We ran r²SCAN on Mn4Pd5Cu (space group Pmmm, #47) and found that its states at the Fermi level per eV per atom of its element (Mn 3d) is 0.10, its states at the Fermi level per eV per atom of its element (Pd 4d) is 0.058 and its states at the Fermi level per eV per atom of its element (Cu 3d) is 0.10.
When La2Mg3 (space group P4/mmm, #123) is calculated with r²SCAN, the states at the Fermi level per eV per atom of its element (La 5d) is 1.14 and the states at the Fermi level per eV per atom of its element (La 4f) is 0.099.